DFT results

| compound | space group | case | functional | remark | result |
|---|---|---|---|---|---|
| tetragonal CoLaSi | P4/nmm, tetragonal | - | DFT-PBEsol | - | volume 19.1 Å³ per atom |
| Cs4Rb8Cu12SbO4(AsO4)7 | R3m | - | DFT-r2SCAN | - | magnetic moment 0.00 μB per atom |
| tetragonal CrGeTe2 | P4/mmm, tetragonal | - | r2SCAN+rVV10 | - | magnetic moment 1.00 μB per atom |
| TiNi4Al3 | R-3m | - | DFT-r2SCAN | - | density 6.22 g/cm³; energy above competing phases 19 meV/atom; cohesive energy 4.90 eV/atom; states at Fermi level 0.53 per eV per atom |
| hexagonal AlHf2B6 | P6/mmm, hexagonal | - | DFT-r2SCAN | - | formation energy -0.67 eV per atom |
| orthorhombic ZnGdRbSe3 | Cmcm, orthorhombic | - | DFT-HSE06 | - | computed band gap 3.03 eV |
| cubic RuIn6Si2O8 | Fm-3m, cubic | - | DFT-r2SCAN | - | volume 14.8 Å³ per atom |
| monoclinic AlGaIn2P4 | Pc, monoclinic | - | r2SCAN+rVV10 | - | formation energy -0.48 eV per atom |
| triclinic Al17Y4Gd8Si3O45N3 | P1, triclinic | - | DFT-r2SCAN | - | bulk modulus 186 GPa |
| tetragonal Ca2BN2H | P4/nmm, tetragonal | - | DFT-r2SCAN | - | computed band gap 1.73 eV |
| rhombohedral InLuS2 | R-3m, rhombohedral | - | r2SCAN+rVV10 | - | formation energy -1.58 eV per atom |
| cubic Be31CrC16 | I-43m, cubic | - | DFT-HSE06 | - | computed band gap 0.00 eV |
| Ag13Cu10Te3I21 | Pmm2 | (011) surface | r2SCAN+rVV10 | perhaps lowered by a distortion | surface energy 0.24 J/m² |
| orthorhombic CuNdO3 | Pnma, orthorhombic | - | DFT-r2SCAN | - | volume 12.2 Å³ per atom |
| orthorhombic PdBa2Ge2Si | Pmm2, orthorhombic | - | r2SCAN+rVV10 | - | volume 26.4 Å³ per atom |
| WRe | P21/m | - | DFT-r2SCAN | - | volume 15.3 Å³ per atom |
| Zn10Ti19O48 | C2 | - | DFT-HSE06 | - | static dielectric constant 29.8 |
| cubic In7Pd16Th6 | Fm-3m, cubic | - | DFT-r2SCAN | - | formation energy -0.74 eV per atom |
| cubic Zr2La2O7 | Fd-3m, cubic | - | DFT-HSE06 | - | computed band gap 5.65 eV |
| tetragonal BaO8 | I4_1/a, tetragonal | - | DFT-r2SCAN | - | largest atomic moment 0.56 μB; magnetisation 0.40 T; lead of parallel spins over the best other order 1.3 meV per magnetic atom |
| Rb2GeBr4 | Pnma | - | DFT-r2SCAN | - | volume 36.7 Å³ per atom |
| Ta4W4InSe | I4mm | - | DFT-PBEsol | - | density 15.36 g/cm³; energy above competing phases 103 meV/atom; states at Fermi level 0.54 per eV per atom |
| orthorhombic CdMgAs4 | F222, orthorhombic | - | G0W0 with spin-orbit coupling | - | computed band gap 1.61 eV |
| trigonal Ru2CuO6 | P321, trigonal | - | DFT-r2SCAN | - | formation energy -0.98 eV per atom |
| La4Ni3Os | Pmm2 | - | DFT-r2SCAN | - | density 8.28 g/cm³; energy above competing phases 53 meV/atom; cohesive energy 4.91 eV/atom; states at Fermi level 0.78 per eV per atom |
| orthorhombic Ni2Zr3Sc3 | Amm2, orthorhombic | H interstitial | BEEF-vdW | - | change of the cell's net moment with one H atom added 0.00 μB |
| monoclinic Sn2In4Hg2SeS11 | C2/m, monoclinic | (101) facet | r2SCAN+rVV10 | - | surface energy 0.46 J/m² |
| Ru2TiAl | Pmma | (001) surface, sites: 2 | RPA, on RPBE's structures | - | adsorption energy of CO in the RPA -1.71 eV |
| monoclinic Mo6Ta6Mg4Ge2C9 | C2/m, monoclinic | - | r2SCAN-L | - | magnetisation 0.00 T; size of the spin polarisation at Fermi level 0.00 % |
| kesterite SnZnAg2S4 | - | (100) facet | r2SCAN+rVV10 | - | surface energy 0.69 J/m² |
| orthorhombic Y7NaSi8 | Pmmn, orthorhombic | - | DFT-r2SCAN | - | magnetic moment 0.00 μB per atom |
| Ti2ReAl | Pmma | (001) surface, slab: large | DFT-r2SCAN | - | adsorption energy of Cl by r2SCAN -2.11 eV; adsorption energy of OH by r2SCAN -1.94 eV; adsorption energy of Cl less that of OH by r2SCAN -0.17 eV |